First-principles data

Cu2ZnTiS4 (space group No. 111) by HSEsol => computed smallest valence-to-conduction band separation at the same k-point 2.33 eV, density 4.12 g/cm³, E_hull (compound itself excluded from the hull) 141 meV/atom
Sc2Mg7N (space group No. 164), spin-orbit: if heavy by phonons alone in r2SCAN, at 300 K => phonon-limited electrical resistivity at 300 K (r2SCAN, including any spin-orbit correction) 14.00 uOhm cm, r2SCAN electron mean free path at 300 K, including any spin-orbit correction 11.1 nm
Hf5ZrN4 (space group C2/m) by r²SCAN => atomic volume 14 A^3/atom
TaWC (space group No. 157) by r²SCAN => atomic volume 13 A^3/atom
CsNaY2In(O2)F9 (space group No. 38) by HSE06 => computed band gap 5.6 eV
KVMoO6 (space group No. 9) by r²SCAN => computed smallest valence-to-conduction band separation at the same k-point 2.65 eV
HgZnBe2Te4 (space group No. 82) by r2SCAN+rVV10 => computed smallest valence-to-conduction band separation at the same k-point 1.75 eV
La13Bi11O24Se12 (space group No. 38) by Meep, on r2SCAN with the gap of HSE06 => efficiency of one zone of a flat lens at a wavelength of 633 nm 71 %
Be3SiAs2Se2 (space group Pmc21) by r2SCAN+rVV10 => shear modulus 59 GPa, modulus of elasticity in tension 143 GPa
AlGe3Sb (space group Pnma) by HSE06+D3 => computed smallest valence-to-conduction band separation at the same k-point 0.93 eV, computed Eg (with SOC) 0.61 eV, density 4.97 g/cm³, E_hull (compound itself excluded from the hull) 57 meV/atom
Pd2P3S (space group No. 15) by r2SCAN+rVV10 => magnetic moment 0.0 μ_B/atom
CaMnO3(0001) surface (space group No. 148) by r2SCAN+U => surface energy σ 0.9 J m⁻²